Formula; Symmetry; System; Theory; Remark; Result
MoW2S2Se2Te2; No. 156; (0001)-plane biaxial strain: +3%; rev-vdW-DF2; -; "reflectivity at 589 nm 42.10 %; RI at 589 nm 4.357; imaginary refractive index (589 nm) 1.183; RI at 193 nm 1.769; imaginary refractive index (193 nm) 2.008"
Pd6CuCr; No. 123; -; LDA; not the ground state; net magnetic moment μ 0.28 μB per atom
Al4Co4TaTi3; No. 25; -; PET-OMat-S (machine-learned potential); -; "GH 45.31 GPa; VRH-averaged elastic modulus E 122.9 GPa; Hill-averaged Poisson ratio 0.356; longitudinal sound velocity vl (polycrystalline) 5.523 km s⁻¹; polycrystalline transverse sound velocity 2.612 km s⁻¹; Debye temperature from elastic constants 363.8 K"
CoIn6; P4/mmm; +1% uniaxial strain along [100]; r2SCAN; -; "unit cell dimension c 8.085 Å; density ρ 7.649 g/cc; average distance from each atom to its closest neighbor 2.826 Å; shortest In–neighbor distance in the first coordination shell 2.681 Å; longest center-to-vertex distance in the In coordination polyhedron 3.409 Å; avg. transverse strain εT -0.311 %"